DFT results

With DFT-r2SCAN, we obtain for SrPdP in No. 194 a plasma energy ħω_p of 4.80 eV, a r.m.s. Fermi speed of 6.44 ×10⁵ m/s, an interconnect figure of merit ρλ of 16.9 ×10⁻¹⁶ Ω m², a plasma frequency along the direction where it is lowest of 0.87 eV, a largest intraband plasma frequency of 5.85 eV and a resistivity × MFP along the best axis of 11.6 ×10⁻¹⁶ Ω m².